1. aqueous reaction Si(OH)<sub>3</sub>-NHSiH<sub>3</sub> + F⁻ (Si–N cleavage, SiN_x cluster model), 4 further explicit waters, etchant at 1 mol/L, associative path: ωB97M-V/SMD//B3LYP-D4 (remark: this method missed its lab check; ωB97M-V's Si-N barriers are far below those from measured etch rates) gas-phase ΔE<sub>el</sub> part of the activation Gibbs energy at 25 °C -76.0 kJ mol⁻¹, implicit solvation contribution to the free energy barrier at 25 °C 60.8 kJ mol⁻¹, ΔZPE term of the free-energy barrier ΔG‡ at 25 °C 9.9 kJ mol⁻¹, thermal correction to ΔH‡ at 25 °C (ZPE not included) -7.7 kJ mol⁻¹, entropy correction (-TΔS) to the Gibbs activation energy at 25 °C 71.9 kJ mol⁻¹
2. the aqueous cleavage of the Si-O bond of Si(OH)3-OC2H5 (a cluster model of deposited SiO2) by H3PO4, 3 further explicit waters, etchant at 1 mol/L, associative path: ωB97M-V/SMD//B3LYP-D4 (remark: this method missed its lab check) gas-phase ΔE<sub>el</sub> part of the activation Gibbs energy at 25 °C -109.5 kJ mol⁻¹, implicit solvation contribution to the free energy barrier at 25 °C 105.3 kJ mol⁻¹, ΔZPE term of the free-energy barrier ΔG‡ at 25 °C 4.6 kJ mol⁻¹, thermal correction to ΔH‡ at 25 °C (ZPE not included) -6.0 kJ mol⁻¹, entropy correction (-TΔS) to the Gibbs activation energy at 25 °C 69.3 kJ mol⁻¹